## MoO₂Cl₂ adsorbed on fluorinated rutile TiO₂(110) with 5.2 terminal and 5.2 bridging F per nm², molecularly adsorbed at 0.87 per nm²
r2SCAN+rVV10 results
remark: the surface is metastable, as it has a lower form
shortest bond from adsorbate Mo to surface F: 2.14 Å
shortest bond from adsorbate O to surface Ti: 1.92 Å
largest change in Mo-O bond length on adsorption: 0.134 Å
largest change in Mo-Cl bond length on adsorption: 0.043 Å